Calculated properties

ordered AlP₀.₈Sb₀.₂ (I4̄), (100) surface plane, 8.8 Å thick film by rev-vdW-DF2 -> ionization energy 4.93 eV
ordered Ba₀.₂₅Ca₀.₇₅Se (P4/mmm), (110) surface plane, 15.3 Å thick film by rev-vdW-DF2 -> ionization energy 4.54 eV
Pb5S2Se3 (Immm), (010) surface, 12.1 Å film by HSE -> ionization energy 4.76 eV
RhGaSe3, sheet by HSE -> ionization energy 6.09 eV
Tl₂PtCl₄Br₂ (I4/mmm), (101) surface plane, 11.4 Å thick film by r²SCAN -> ionization energy 6.90 eV
In₃PAs₂ (Imm2), (100) surface plane, 4.3 Å thick film by WC -> ionization energy 5.20 eV
YS2 (P21/c), (001) surface, 3.9 Å film by LDA -> ionization energy 6.45 eV
Ba₂PbF₆ (Immm), (100) surface plane, 6.4 Å thick film by HISS -> ionization energy 7.20 eV
Mg₂HgZnTe₄ (P3m1), (112̄0) surface plane, 6.7 Å thick film by SG4 -> ionization energy 5.39 eV
Ta2NbO6 (P42/mnm), (100) surface, 9.9 Å film by r2SCAN+D3(BJ) -> ionization energy 5.10 eV
CdSe, (10-10) film, thickness ≈ 11 Å, S substituted for the outermost Se by MS2 -> ionization energy 5.99 eV
Cd2HgSe2Te (Cm), (010) surface, 6.6 Å film by SG4 -> ionization energy 5.26 eV
Sr2Bi2O2S3 (C2/m), (010) surface, 4.0 Å film by HSE -> ionization energy 5.92 eV
As (P3̄m1), sheet, 4 ML by PBEsol+D3(BJ) -> ionization energy 4.26 eV
NaMoF₆ (Fm3̄m), (001) surface plane, 4.2 Å thick film by HSE -> ionization energy 7.26 eV
Ag₂SiS₃ (Cmc2₁), (100) surface plane, 17.1 Å thick film by LDA -> ionization energy 5.89 eV
hexagonal BaBr₂, (101̄0) surface plane, 7.3 Å thick film by HSE -> ionization energy 8.12 eV
MgCu₂SiSSe₃ (Cm), (010) surface plane, 4.0 Å thick film by SCAN+rVV10 -> ionization energy 5.67 eV
OsSbTe (P2₁/c), (100) surface plane, 12.1 Å thick film by GGA-PBEsol -> ionization energy 4.75 eV
TiSnS3Se (Imm2), (110) surface, 15.1 Å film by r²SCAN -> ionization energy 6.25 eV
HgZnSSe (P222₁), (110) surface plane, 4.1 Å thick film by AM05 -> ionization energy 5.64 eV
Pt₂SSe₂Te (P2₁), sheet, number of layers: 1 by r2SCAN+rVV10 (remark: doubtful) -> ionization energy 5.78 eV
Al₂B₄N₅P (R3), sheet, 2 ML by r²SCAN (remark: doubtful) -> ionization energy 5.53 eV
vacancy-ordered double perovskite Rb₂ZrCl₆ (Fm3̄m), (111) surface plane, 11.7 Å thick film by GGA-PBEsol -> ionization energy 6.92 eV
In₂Al₃P₃Sb₂ (R3m), (112̄0) surface plane, 8.3 Å thick film by GGA-PBEsol -> ionization energy 5.03 eV
NaMgSb (P4/nmm), (101) surface plane, 11.8 Å thick film by r²SCAN -> ionization energy 4.86 eV
Li3LaAs2 (P-3m1), (10-10) surface, 11.2 Å film by GGA-PBEsol -> ionization energy 3.88 eV
BaBiS₂F (P4/nmm), (100) surface plane, 10.5 Å thick film by HISS+SOC -> ionization energy 4.89 eV
LiSnBr₃ (Cmc2₁), sheet, 2 ML by LDA -> ionization energy 6.64 eV
Fr3FeF6 (Fm-3m), (110) surface, 10.1 Å film by HSE -> ionization energy 6.96 eV
BaAg₂SiSe₂Te₂ (Fmm2), (110) surface plane, 14.5 Å thick film by HSE -> ionization energy 5.55 eV
LaPdAs (P6₃/mmc), (112̄0) surface plane, 4.4 Å thick film by HSE (remark: doubtful: this k-mesh is coarse for a metal) -> ionization energy 4.29 eV